Simulation summary

Within band alignment (HSE06, as a correction to r2SCAN), wolframite-type O4ScTa(010) surface (No. 13) is found to have a HSE06 CBO vs. GaN of 0.84 eV, a hole barrier height Φh from GaN (HSE06) of 1.80 eV and a minimum carrier injection barrier from GaN at the lowest-energy surface in HSE06 of 0.84 eV.
orthorhombic ClO3SeTb(010) surface (No. 62) (against: GaN) was studied in band alignment (HSE06, as a correction to r2SCAN+rVV10) (remark: 4f levels left out), where its HSE06 CBO vs. GaN equals 0.82 eV, its hole barrier height Φh from GaN (HSE06) equals 1.91 eV and its barrier height min(Φe, Φh) from GaN at the HSE06 level equals 0.82 eV.
The (112) surface of BaLa2ZnO5 (I4/mcm) was studied in band alignment (HSE06, as a correction to r2SCAN) (remark: about 1.0 eV more on a face of like energy), where its HSE06 CBO vs. GaN equals 2.36 eV.
Within band alignment (HSE06, as a correction to r2SCAN+rVV10), orthorhombic GeN2Zn(010) surface (No. 33) (against: GaN) is found to have a HSE06 CBO vs. GaN of -0.36 eV, a hole barrier height Φh from GaN (HSE06) of 0.41 eV and a barrier height min(Φe, Φh) from GaN at the HSE06 level of -0.36 eV.
Within band alignment (HSE06, as a correction to r2SCAN), rhombohedral Ba3Mo2O9(01-12) surface (No. 167) is found to have a HSE06 CBO vs. GaN of 0.59 eV, a hole barrier height Φh from GaN (HSE06) of 0.57 eV and a minimum carrier injection barrier from GaN at the lowest-energy surface in HSE06 of 0.57 eV.
The (100) surface of two-layer pseudowollastonite (CaSiO3) (C2/c) (against: GaN) was studied in band alignment (HSE06, as a correction to r2SCAN), where its HSE06 CBO vs. GaN equals 2.65 eV, its hole barrier height Φh from GaN (HSE06) equals 0.69 eV and its barrier height min(Φe, Φh) from GaN at the HSE06 level equals 0.69 eV.
orthorhombic CaO4Y2(010) surface (No. 62) (against: GaN) was studied in band alignment (HSE06, as a correction to r2SCAN), where its HSE06 CBO vs. GaN equals 3.31 eV, its hole barrier height Φh from GaN (HSE06) equals -1.19 eV and its barrier height min(Φe, Φh) from GaN at the HSE06 level equals -1.19 eV.
pseudowollastonite-type O3SiSr(10-1) surface was studied in band alignment (HSE06, as a correction to r2SCAN), where its HSE06 CBO vs. GaN equals 1.61 eV, its hole barrier height Φh from GaN (HSE06) equals 1.61 eV and its minimum carrier injection barrier from GaN at the lowest-energy surface in HSE06 equals 1.61 eV.
Within band alignment (HSE06, as a correction to r2SCAN), spinel In2O4Zn(100) surface (No. 227) is found to have a HSE06 CBO vs. GaN of -0.82 eV, a hole barrier height Φh from GaN (HSE06) of 0.57 eV and a minimum carrier injection barrier from GaN at the lowest-energy surface in HSE06 of -0.82 eV.
The (0001) surface of La4Ti3O12 (R-3) was studied in band alignment (HSE06, as a correction to r2SCAN), where its HSE06 CBO vs. GaN equals 1.71 eV, its hole barrier height Φh from GaN (HSE06) equals -0.26 eV and its minimum carrier injection barrier from GaN at the lowest-energy surface in HSE06 equals -0.26 eV.
hexagonal O3SnSr(10-10) surface (No. 194) was studied in band alignment (HSE06, as a correction to r2SCAN), where its HSE06 CBO vs. GaN equals -0.34 eV, its hole barrier height Φh from GaN (HSE06) equals 0.04 eV and its minimum carrier injection barrier from GaN at the lowest-energy surface in HSE06 equals -0.34 eV.
Within band alignment (HSE06, as a correction to r2SCAN), the (20-1) surface of BiCd4O(BO3)3 (Cm) is found to have a HSE06 CBO vs. GaN of 0.45 eV, a hole barrier height Φh from GaN (HSE06) of -0.08 eV and a minimum carrier injection barrier from GaN at the lowest-energy surface in HSE06 of -0.08 eV.